According to DFT-PBEsol, CaRhGeSi2(100) surface [I4mm] (6.2 Å thick film) has a calculated bandgap energy of 0.00 eV.
According to DFT-HSE06, rutile TiO2 [P42/mnm] has a B0 of 241 GPa. Measurements on it find a bulk modulus of 215.5 GPa (rutile, adiabatic, ultrasonic).
According to DFT-HSE06, ZnInAsSe(11-20) surface [R3m] (4.2 Å thick film) has a conduction band minimum below the vacuum level of 3.26 eV.
According to DFT-PBEsol, v(Se)^× (next to 2 Au, 2 Ba and 2 Gd) in BaGdAuSe3 (barium gadolinium gold selenide) [Cmcm] (36 atoms per supercell, pure elements as reference) has a defect formation energy of 1.86 eV.
According to DFT-PBEsol, Ti6BP2 [P-62m] has a B0 of 175 GPa.
At the DFT-r2SCAN level, Zr2PdSb3 (zirconium palladium antimonide) [P-4m2] shows a cell parameter a of 3.958 Å, a c of 8.628 Å, a mass per unit volume of 8.039 g/cm^3, a mean nearest-neighbor separation of 2.922 Å and an average distance from Sb to its 5 nearest neighbors of 2.952 Å.
According to DFT-r2SCAN, Ca(Mg) in MgLa2MnO6 (magnesium lanthanum manganese oxide) [R-3] (substitution level 1/4) has a total magnetic moment per cell of 12 μ_B and a max. atomic spin moment ms of 2.594 μ_B.
At the AM05 level, CaTaNO2 [Pmc21] shows an E_form of -2.51 eV atom⁻¹.
According to DFT-HSE06, zircon-type HoVO4(110) surface (10.0 Å thick film) has a max. atomic spin moment ms of 3.943 μ_B.
According to DFT-HSE06, Bi3TeSe3(010) surface [P21/m] (10.1 Å thick film) has a calculated bandgap energy of 0.00 eV.
At the DFT-r2SCAN level, La3YSc4Pt8 [I4/mmm] shows a density of electronic states g(E) within roughly 0.4 eV on either side of the Fermi level of 0.669 states/eV per atom.
At the DFT-PBEsol level, the (110) facet of Sc5MnCu4 intermetallic [P4/mmm] (9.0 Å thick film) shows a calculated bandgap energy of 0.00 eV.